crystal & symmetry & case & method & remark & result & expt. \\
\hline
FePtSi₂(001) surface & P2₁ & d_slab = 14.1 Å & SCAN & doubtful & work function Φ 5.06 eV & - \\
CrMnTe₂(11-20) surface & P-3m1 & d_slab = 6.1 Å & PBEsol & - & E_surf 0.73 J m⁻² & - \\
rutile-type zirconium dioxide(100) surface & - & d_slab = 9.8 Å & PBE & - & E_vac − E_VBM 7.54 eV & - \\
Sb4SeTe5 & P-1 & Bi substituting for Sb (next to 2 Se and 4 Te), 1 in 12 & r²SCAN & - & lattice constant a 4.271 Å; lattice parameter b 7.386 Å; unit cell dimension c 10.91 Å; mean distance between the dopant and its 6 nearest neighbours 3.093 Å; relative change in volume per atom 0.614 % & - \\
CrTaO₄ (chromium tantalate) & Cmmm & (100) surface, d_slab = 13.0 Å & PBE & - & E_surf 1.42 J m⁻² & - \\
CdZnS₂ & R3m & neutral vacancy on the Zn sublattice (VZn), 28-atom host supercell & PBEsol & doubtful: the moment doesn't fit the electron count, so bands are partly filled on this k-mesh & total spin moment ms of the cell 0.560 μ_B; largest on-site spin moment 0.061 μ_B & - \\
GeSiO₄(010) surface & P2₁/c & d_slab = 8.6 Å & PBEsol & - & E_surf 1.13 J m⁻² & - \\
In₂GaPAs₂ & P3m1 & - & PBEsol & - & formation energy per atom -0.22 eV atom⁻¹ & - \\
AlBN2 & R3m & neutral B vacancy, 28-atom cell, from the pure elements & MACE-MPA-0 (machine-learned potential) & - & formation energy 3.94 eV & - \\
ZnO (zinc oxide) & I4/mmm & neutral vacancy on the O sublattice (VO), Zn-rich chemical potentials, 32 atoms per supercell, biaxial ε∥ = -0.8% in (001) & PBEsol & - & formation energy 1.39 eV & - \\
Sn₂Si₂SSe₇ & P1 & - & PBE & doubtful & directional harmonic mean hole mass ⟨1/mh*⟩⁻¹ 0.791 mₑ & - \\
YAgTe₂(100) surface & P-42₁m & d_slab = 6.9 Å & HSE06@PBE & - & E_vac − E_VBM 5.79 eV & - \\
YPb₂TaO₆(010) surface & Amm2 & d_slab = 6.2 Å & PBE & - & EA 2.18 eV & - \\
2H-molybdenum diselenide & - & neutral Se antisite on the Mo site (SeMo), 24-atom host supercell & HSE06 & doubtful & calculated widest DOS gap near the Fermi level EF 0.471 eV; total spin moment ms of the cell 0.500 μ_B; largest on-site spin moment 0.178 μ_B & undoped MoSe2 (2H, P63/mmc): band gap 1.1 eV (indirect, bulk) \\
Ni₃GeSi₂(001) surface & Pmmn & d_slab = 4.8 Å & PBE & - & near-Fermi-level density of states (DOS, window half-width ≈ 0.2 eV) 0.490 states/eV per atom & - \\
zinc-blende InAs & F-43m & - & PBE & - & bulk elastic modulus 49 GPa & bulk modulus 60 GPa (zincblende) \\